DFT results

Q: What does ωB97M-V//ωB97X-D3(BJ) give for gaseous BCl(OH2) (name: aquachloroboron)?
A: The B(2s) character of the hole left by vertical ionisation is 58 %, the B(2p) character of the hole left by vertical ionisation is 21 %, the Cl(3p) character of the hole left by vertical ionisation is 10 %, the O(2p) character of the hole left by vertical ionisation is 6 %, the fraction of the orbital vacated by vertical ionization not spanned by the occupied free-atom shells is 4 % and the rms radius of the orbital vacated by ionization without geometry relaxation is 1.5 angstrom.

Task: estimate the ωB97M-V//ωB97X-D3(BJ) result for gaseous B(SH) (name: (sulfanyl)boron).
Answer: B(2s) character of the hole left by vertical ionisation 50 %, B(2p) character of the hole left by vertical ionisation 28 %, S(3p) character of the hole left by vertical ionisation 16 %, fraction of the orbital vacated by vertical ionization not spanned by the occupied free-atom shells 5 % and rms radius of the orbital vacated by ionization without geometry relaxation 1.5 angstrom